{"formula": "bare Ru(0001) versus methylated amorphous SiO2 (a model of SiOCH), with 2.8 Si-CH3 and 1.4 OH per nm²", "case": "initial uptake of bis(ethylcyclopentadienyl)ruthenium after the inhibitor benzenethiol (100 Pa; a layer with a one-molecule gap in each cell wherever it stays), precursor at 10 Pa", "xc": "transition-state theory on rev-vdW-DF2//r²SCAN+rVV10 (no better than guessing on published processes)", "remark": "this method missed its lab check on sticking probabilities; first steps on ideal surfaces, not a film's selectivity; one patch of a glass that a learned potential made; the limits are for a further step that takes 1 s or no time; the slab may have a lower form; this approach missed its lab check on selectivity; uptake on Ru(0001) may be too high; uptake on SiOCH may be too high", "lower limit of log_10[R_uptake(Ru(0001))/R_uptake(SiOCH)] at 150 °C": 19.1, "lower limit of log_10[R_uptake(Ru(0001))/R_uptake(SiOCH)] at 250 °C": 16.4, "upper estimate of log10 of the uptake rate on Ru(0001) relative to SiOCH at 150 °C": 22.0, "upper estimate of log10 of the uptake rate on Ru(0001) relative to SiOCH at 250 °C": 17.8}